Simulation summary

formula & method & remark & result \\
\hline
cubic ScS (100) deposited on cubic MgSe (100) & r2SCAN+rVV10 & this method failed a lab check: work of separation & work of separation per unit area 0.438 J/m^2 \\
cubic La (111) deposited on α-W (111), lattice match 4 & r2SCAN+rVV10 & - & work of separation per unit area 3.39 J/m^2; shortest interatomic distance across the interface 2.73 Å; contact potential difference Φ(film) − Φ(substrate) -0.912 eV \\
rutile-type IrO2 (100) deposited on tetragonal CdZnTe2 (100) [zincblende (110)], lattice match 2 & r2SCAN+rVV10 & this method failed a lab check: work of separation & work of separation per unit area 1.40 J/m^2 \\
high-temperature hexagonal BaAl2O4 (0001) deposited on rhombohedral MnTiO3 (0001) & r2SCAN+rVV10 & - & work of separation per unit area 2.62 J/m^2; shortest interatomic distance across the interface 2.10 Å; interface dipole (ID) 0.455 eV \\
tetragonal Ba4Sb2O (001) deposited on rhombohedral Al2O3 (11-23) & r2SCAN+rVV10 & - & work of separation per unit area 1.47 J/m^2; shortest interatomic distance across the interface 2.54 Å; interface dipole (ID) 0.193 eV \\
cubic RbCl (100) deposited on rhombohedral GeTe (11-20) & r2SCAN+rVV10 & - & work of separation per unit area 0.202 J/m^2; shortest interatomic distance across the interface 3.01 Å; interface dipole (ID) -0.684 eV \\
NaCl-type ThP (100) deposited on rhombohedral AlF3 (11-20) & r2SCAN+rVV10 & this method failed a lab check: work of separation & work of separation per unit area 0.794 J/m^2 \\
cubic Mo3Ge (100) deposited on hexagonal Mg (0001) & r2SCAN+rVV10 & - & work of separation per unit area 2.38 J/m^2; shortest interatomic distance across the interface 2.62 Å; contact potential difference Φ(film) − Φ(substrate) 0.226 eV \\